DFT results

formula  method  remark  result
amorphous aluminum strontium oxide (Al0.62Sr0.38O1.31)  r²SCAN+rVV10  a learned potential made the glass  density 3.574 g cm⁻³; elastic modulus (E) 82.2 GPa; cation coordination number (mean) 5.03; mean bond length ⟨d⟩ 2.175 Å; formation energy per atom -3.25 eV atom⁻¹
amorphous hafnium aluminum barium oxide (Hf0.5Al0.3Ba0.2O1.65)  r²SCAN+rVV10  a learned potential made the glass  density 6.868 g cm⁻³; elastic modulus (E) 103 GPa; cation coordination number (mean) 6.00; mean bond length ⟨d⟩ 2.225 Å; formation energy per atom -3.51 eV atom⁻¹
amorphous Zn58Sn30Ga12 oxide  r²SCAN+rVV10  a learned potential made the glass  density 5.916 g cm⁻³; elastic modulus (E) 100 GPa; cation coordination number (mean) 4.76; mean bond length ⟨d⟩ 2.008 Å; formation energy per atom -1.68 eV atom⁻¹
a-Se-Te-Si (32 at.% Te and 31 at.% Si, balance Se)  r²SCAN+rVV10  a learned potential made the glass  density 3.836 g cm⁻³; elastic modulus (E) 13.3 GPa; mean coordination number ⟨r⟩ 2.63; mean bond length ⟨d⟩ 2.412 Å; formation energy per atom -0.210 eV atom⁻¹
a-ITZO (In:Zn:Sn = 37:34:29)  r²SCAN+rVV10  a learned potential made the glass  density 6.481 g cm⁻³; elastic modulus (E) 115 GPa; cation coordination number (mean) 5.29; mean bond length ⟨d⟩ 2.088 Å; formation energy per atom -1.72 eV atom⁻¹
amorphous tantalum titanium oxide (Ta0.55Ti0.45O2.275)  r²SCAN+rVV10  a learned potential made the glass  density 6.311 g cm⁻³; elastic modulus (E) 101 GPa; cation coordination number (mean) 5.69; mean bond length ⟨d⟩ 1.950 Å; formation energy per atom -3.13 eV atom⁻¹
amorphous Al50Si35Sc15 oxide  a learned potential  -  density 2.780 g cm⁻³; atom density 78.75 atoms/nm³; mean coordination number (CN) of cations 4.457
amorphous Si72Mg28 oxide  r²SCAN+rVV10  a learned potential made the glass  density 2.496 g cm⁻³; elastic modulus (E) 77.4 GPa; cation coordination number (mean) 4.13; mean bond length ⟨d⟩ 1.742 Å; formation energy per atom -2.96 eV atom⁻¹
amorphous Fe61B34Co5  r2SCAN  a learned potential made the glass  density 7.132 g cm⁻³; mean coordination number ⟨r⟩ 11.9; mean bond length ⟨d⟩ 2.381 Å; formation energy per atom -0.0431 eV atom⁻¹
amorphous Co50Ni21Ta18Y11  r2SCAN  a learned potential made the glass  density 10.02 g cm⁻³; mean coordination number ⟨r⟩ 12.0; mean bond length ⟨d⟩ 2.683 Å; formation energy per atom -0.0105 eV atom⁻¹
amorphous hafnium scandium aluminum oxide (Hf0.64Sc0.22Al0.14O1.82)  r²SCAN+rVV10  a learned potential made the glass  density 7.747 g cm⁻³; elastic modulus (E) 152 GPa; cation coordination number (mean) 6.17; mean bond length ⟨d⟩ 2.080 Å; formation energy per atom -3.69 eV atom⁻¹
amorphous As16Ge11Te73  r²SCAN+rVV10  a learned potential made the glass  density 5.486 g cm⁻³; elastic modulus (E) 20.0 GPa; mean coordination number ⟨r⟩ 2.48; mean bond length ⟨d⟩ 2.700 Å; formation energy per atom 0.0949 eV atom⁻¹
a-Hf17.5Sc12.4Al10O43.3N16.8  r²SCAN+rVV10  a learned potential made the glass  density 6.740 g cm⁻³; elastic modulus (E) 164 GPa; cation coordination number (mean) 5.58; mean bond length ⟨d⟩ 2.071 Å; formation energy per atom -3.05 eV atom⁻¹
a-Se-S-Sn (12 at.% S and 5 at.% Sn, balance Se)  r²SCAN+rVV10  a learned potential made the glass  density 4.014 g cm⁻³; elastic modulus (E) 11.7 GPa; mean coordination number ⟨r⟩ 2.11; mean bond length ⟨d⟩ 2.369 Å; formation energy per atom 0.0592 eV atom⁻¹
a-Se-Ge-S (35 at.% Ge and 20 at.% S, balance Se)  r²SCAN+rVV10  a learned potential made the glass  density 3.848 g cm⁻³; elastic modulus (E) 19.2 GPa; mean coordination number ⟨r⟩ 2.68; mean bond length ⟨d⟩ 2.340 Å; formation energy per atom -0.227 eV atom⁻¹
a-Se-Ge-Sb-Te (27 at.% Ge, 22 at.% Sb and 9 at.% Te, balance Se)  r²SCAN+rVV10  a learned potential made the glass  density 5.145 g cm⁻³; elastic modulus (E) 26.1 GPa; mean coordination number ⟨r⟩ 2.83; mean bond length ⟨d⟩ 2.588 Å; formation energy per atom -0.101 eV atom⁻¹
amorphous aluminum zirconium oxide (Al0.61Zr0.39O1.695)  r²SCAN+rVV10  a learned potential made the glass  density 4.255 g cm⁻³; elastic modulus (E) 144 GPa; cation coordination number (mean) 5.35; mean bond length ⟨d⟩ 1.962 Å; formation energy per atom -3.41 eV atom⁻¹
amorphous tantalum zirconium barium silicon oxide (Ta0.68Zr0.15Ba0.09Si0.08O2.25)  r²SCAN+rVV10  a learned potential made the glass  density 6.751 g cm⁻³; elastic modulus (E) 81.6 GPa; cation coordination number (mean) 5.88; mean bond length ⟨d⟩ 2.082 Å; formation energy per atom -3.15 eV atom⁻¹
amorphous Zr-Ti-Si alloy (33 at.% Ti and 11 at.% Si, balance Zr)  r2SCAN  a learned potential made the glass  density 5.752 g cm⁻³; mean coordination number ⟨r⟩ 12.0; mean bond length ⟨d⟩ 3.053 Å; formation energy per atom -0.0928 eV atom⁻¹
amorphous hafnium titanium strontium oxide (Hf0.5Ti0.3Sr0.2O1.8)  r²SCAN+rVV10  a learned potential made the glass  density 6.966 g cm⁻³; elastic modulus (E) 114 GPa; cation coordination number (mean) 6.37; mean bond length ⟨d⟩ 2.184 Å; formation energy per atom -3.57 eV atom⁻¹
amorphous As30Te26S24Se20  r²SCAN+rVV10  a learned potential made the glass  density 4.399 g cm⁻³; elastic modulus (E) 16.6 GPa; mean coordination number ⟨r⟩ 2.33; mean bond length ⟨d⟩ 2.461 Å; formation energy per atom 0.00945 eV atom⁻¹
amorphous tin zinc aluminum gallium oxide (Sn0.35Zn0.27Al0.25Ga0.13O1.54)  r²SCAN+rVV10  a learned potential made the glass  density 5.481 g cm⁻³; elastic modulus (E) 122 GPa; cation coordination number (mean) 5.05; mean bond length ⟨d⟩ 1.976 Å; formation energy per atom -2.09 eV atom⁻¹
a-Si36.3B2.5Ca2.5O18.8N40  r²SCAN+rVV10  a learned potential made the glass  density 2.828 g cm⁻³; elastic modulus (E) 181 GPa; cation coordination number (mean) 4.10; mean bond length ⟨d⟩ 1.777 Å; formation energy per atom -1.61 eV atom⁻¹
amorphous Si63Al37 oxynitride with 42% N  r²SCAN+rVV10  a learned potential made the glass  density 2.912 g cm⁻³; elastic modulus (E) 161 GPa; cation coordination number (mean) 4.10; mean bond length ⟨d⟩ 1.748 Å; formation energy per atom -2.16 eV atom⁻¹
amorphous Fe-B-Zr alloy (20 at.% B and 18 at.% Zr, balance Fe)  r2SCAN  a learned potential made the glass  density 7.085 g cm⁻³; mean bond length ⟨d⟩ 2.588 Å; formation energy per atom -0.0339 eV atom⁻¹
a-Si-Al-Sr-O (cation ratio Si:Al:Sr = 85:9:6)  r²SCAN+rVV10  a learned potential made the glass  density 2.440 g cm⁻³; elastic modulus (E) 70.0 GPa; cation coordination number (mean) 4.20; mean bond length ⟨d⟩ 1.743 Å; formation energy per atom -3.00 eV atom⁻¹
a-Zr20Hf15.7O49.4N14.8  r²SCAN+rVV10  a learned potential made the glass  density 7.202 g cm⁻³; elastic modulus (E) 130 GPa; cation coordination number (mean) 6.11; mean bond length ⟨d⟩ 2.128 Å; formation energy per atom -3.18 eV atom⁻¹
amorphous silicon tantalum aluminum oxide (Si0.5Ta0.42Al0.08O2.17)  a learned potential  -  density 4.206 g cm⁻³; atom density 63.27 atoms/nm³; mean coordination number (CN) of cations 4.482
amorphous lanthanum hafnium zirconium scandium oxide (La0.49Hf0.23Zr0.16Sc0.12O1.695)  r²SCAN+rVV10  a learned potential made the glass  density 6.541 g cm⁻³; elastic modulus (E) 104 GPa; cation coordination number (mean) 6.42; mean bond length ⟨d⟩ 2.303 Å; formation energy per atom -3.74 eV atom⁻¹
amorphous Ge22S78  a learned potential  -  density 2.265 g cm⁻³; atom density 33.28 atoms/nm³; average coordination 2.445
a-Zn-Sn-Ga-O (cation ratio Zn:Sn:Ga = 78:14:8)  r²SCAN+rVV10  a learned potential made the glass  density 5.898 g cm⁻³; elastic modulus (E) 108 GPa; cation coordination number (mean) 4.52; mean bond length ⟨d⟩ 1.997 Å; formation energy per atom -1.65 eV atom⁻¹
amorphous zinc tin gallium oxide (Zn0.64Sn0.31Ga0.05O1.335)  r²SCAN+rVV10  a learned potential made the glass  density 6.112 g cm⁻³; elastic modulus (E) 113 GPa; cation coordination number (mean) 4.83; mean bond length ⟨d⟩ 2.017 Å; formation energy per atom -1.67 eV atom⁻¹